DFT results

Formula; Space group; Functional; Total DOS at the Fermi energy calculated with SOC [per eV per atom]; E_coh (SOC) [eV/atom]
TaB3; #12; r²SCAN; 0.20; 6.99